DFT results

With G0W0@r²SCAN, we obtain for trigonal Mg<sub>3</sub>Ni<sub>4</sub>Al<sub>2</sub> (P-3m1, trigonal) a G0W0 electron lifetime at 2 eV of 6.7 fs, a G₀W₀ IMFP for 2 eV electrons of 5.1 nm, a G₀W₀ IMFP for 5 eV electrons of 1.78 nm, a hot-hole lifetime at 2 eV (G0W0) of 3.6 fs and a hot-hole inelastic mean free path λ<sub>h</sub> at 2 eV from one-shot GW of 0.3 nm.
Calculations on monoclinic NaCuSe<sub>2</sub> (P2<sub>1</sub>/c, monoclinic) (temperature: 600, bands: hse06, carriers: electrons, doping: 19) with perturbation theory (r²SCAN) yield an electronic relative permittivity ε<sub>el</sub> provided to AMSET of 12.3.
With DFT-r2SCAN, we obtain for FeCo4Al3 (Im-3m) a V/N of 11.2 Å³/atom.
With r²SCAN+rVV10, we obtain for the (10-11) surface plane of rhombohedral Ta<sub>3</sub>Pd<sub>2</sub> (R-3m, rhombohedral) a surface formation energy of 2.42 J m⁻².
Calculations on Ga2Te5 (I4/m) with r²SCAN+rVV10 yield a lattice thermal conductivity along the a axis at room temperature from the Boltzmann transport equation with r2SCAN of 2.54 W/m·K, a κ<sub>L</sub> along b at room temperature (r2SCAN, phonon BTE) of 2.54 W/m·K, a κ<sub>L</sub> along c at room temperature (r2SCAN-BTE) of 4.28 W/m·K, a phonon mean free path at 50% cumulative lattice thermal conductivity at room temperature (BTE, r2SCAN) of 55.5 nm, an isotope-pure κ<sub>ph</sub> at room temperature, averaged over directions (BTE, r2SCAN) of 3.18 W/m·K and a r2SCAN BTE 4ph share of heat-carrying phonon scattering at room temperature of 7.0 %.
Calculations on hexagonal HoCd<sub>2</sub> (P6/mmm, hexagonal) with r²SCAN with the coupling to phonons yield a γ (r2SCAN, with SOC correction if any) of 7.40 mJ/(mol K²).
Calculations on rhombohedral AlTiN<sub>2</sub> (R-3m, rhombohedral) with DFT-r2SCAN yield a theoretical energy gap of 0.00 eV.
Calculations on Sm3TaO7 (C2221) with r²SCAN+rVV10 yield a V/N of 14.0 Å³/atom.
Calculations on Pd9ZnSb2 (P4/mmm) with DFT-r2SCAN yield an incompressibility of 165 GPa.
Calculations on the (001) surface plane of orthorhombic TaCoB<sub>2</sub> (Pnma, orthorhombic) (spin-restricted) with DFT-r2SCAN yield a surface formation energy of 3.04 J m⁻².
Calculations on hexagonal Nb<sub>5</sub>N<sub>6</sub> (P6<sub>3</sub>/mcm, hexagonal) with DFT-PBEsol yield an intrinsic resistivity at 300 K of 106.1 uOhm cm.
With r²SCAN+rVV10, we obtain for the (103) surface plane of tetragonal AgCu<sub>2</sub>SbTe<sub>4</sub> (I-42m, tetragonal) a surface formation energy of 0.45 J m⁻².
With r²SCAN+rVV10, we obtain for hexagonal KNd<sub>3</sub>Te<sub>4</sub> (P6<sub>3</sub>/mmc, hexagonal) an E<sub>f</sub> of -1.68 eV/atom.
With DFT-r2SCAN, we obtain for Ca3MgO4 (Cmmm) a shear modulus of 84 GPa and a Young's modulus of elasticity of 205 GPa.
With r²SCAN, with a core hole, we obtain for monoclinic Sr<sub>2</sub>CaSbO<sub>6</sub> (P2<sub>1</sub>/c, monoclinic) (element: O) an average O 1s core-electron binding energy (CEBE) in the core-hole approach of 526.65 eV and a span of 1s XPS binding energies over all oxygen sites of 0.07 eV.
Calculations on the (110) surface plane of orthorhombic LaEr<sub>2</sub>Si<sub>4</sub> (Immm, orthorhombic) with DFT-r2SCAN yield a work function of 3.63 eV.
With isotropic Eliashberg theory in r²SCAN, we obtain for orthorhombic Ag<sub>3</sub>SiS<sub>4</sub> (Pmn2<sub>1</sub>, orthorhombic) (spin-orbit: if heavy) a superconducting critical temperature T<sub>c</sub> from the isotropic Eliashberg equations of 2.9 K.
With r²SCAN's bands fitted to HSE06's (with spin-orbit coupling), we obtain for trigonal BaCu<sub>2</sub>GeS<sub>4</sub> (P3<sub>1</sub>21, trigonal) an input bandgap (HSE06+SOC) of 2.36 eV.
Calculations on monoclinic RbThF<sub>5</sub> (P2<sub>1</sub>/c, monoclinic) with DFT-HSE06 yield a theoretical energy gap of 9.18 eV.
With DFT-r2SCAN, we obtain for orthorhombic Sc<sub>12</sub>MgCo<sub>5</sub> (Immm, orthorhombic) a V/N of 19.8 Å³/atom.
Calculations on the (0001) surface plane of hexagonal LiTaO<sub>2</sub> (P6<sub>3</sub>/mmc, hexagonal) with DFT-r2SCAN yield a surface formation energy of 1.14 J m⁻².
Calculations on BeRh2O4 (Pnma) with Boltzmann equation in r²SCAN yield a relative coherence contribution to the lattice thermal conductivity at room temperature (BTE, r2SCAN) of 0.00 %, a max-to-min anisotropy ratio of the phonon thermal conductivity at room temperature from r²SCAN BTE calculations of 1.19, a lowest principal lattice thermal conductivity at room temperature from the phonon Boltzmann equation with r2SCAN force constants of 62.84 W/m·K, a mean ratio of phonon line width to phonon frequency at room temperature (DFT-BTE, r2SCAN) of 0.30 % and an avg. lattice thermal conductivity (LTC) at room temperature with the r2SCAN meta-GGA of 67.7 W/m·K.
Calculations on the (012) surface of V5AlC2 (Immm) with DFT-r2SCAN yield a surface formation energy of 2.70 J m⁻².
With DFT-r2SCAN, we obtain for the (100) surface plane of tetragonal ordered Cd<sub>0.5</sub>Zn<sub>0.5</sub>S (P-4m2, tetragonal) a surface formation energy of 0.49 J m⁻².